Calculated properties

r2SCAN+rVV10 predicts that a (11-20)-oriented Ru4Rh3Ni surface (space group P-6m2) (4.0 Å slab) has a density of states within about 0.2 eV of the Fermi energy of 1.083 states/eV per atom, a spin polarization around the Fermi energy of 4.27 % and a largest on-site spin moment of 0.997 μB.
GGA-PBEsol predicts that a (100)-oriented La3PtTe2 surface (space group I4/mmm) (4.5 Å slab) (remark: doubtful) has a density of states within about 0.2 eV of the Fermi energy of 1.520 states/eV per atom.
vdW-DF-cx gives a (11-20)-oriented MoPd3 surface (space group R-3m) (4.1 Å slab) a density of states within about 0.2 eV of the Fermi energy of 1.343 states/eV per atom.
GGA-PBEsol predicts that Hf3Rh2CuGaAl2 (space group Amm2) has a density of states within about 0.2 eV of the Fermi energy of 0.272 states/eV per atom, an arithmetic mean of the Voigt and Reuss shear moduli of 76.09 GPa, an E_VRH of 197.1 GPa, an isotropic Poisson ratio (VRH) of 0.295, a polycrystalline longitudinal sound velocity of 4.979 km/s and a polycrystalline shear wave velocity of 2.686 km/s.
r²SCAN gives a (11-20)-oriented ordered LaIn0.25Ga0.75 surface (space group R-3m) (13.3 Å slab) (remark: doubtful: the cell's symmetry or starting geometry may have kept it from a lower structure) a density of states within about 0.2 eV of the Fermi energy of 0.725 states/eV per atom.
rMS-RPBEl gives a (101)-oriented ScNi2Cu4 surface (space group I4/mmm) (11.2 Å slab) a density of states within about 0.2 eV of the Fermi energy of 0.615 states/eV per atom.
HSE gives the (110) surface of Zr2Ti2VN5 (space group I4mm) (4.4 Å film) a density of states within about 0.2 eV of the Fermi energy of 0.424 states/eV per atom.
HSE12 predicts that a (001)-oriented V3Mo3Al surface (space group P-1) (11.4 Å slab) has a density of states within about 0.2 eV of the Fermi energy of 0.576 states/eV per atom.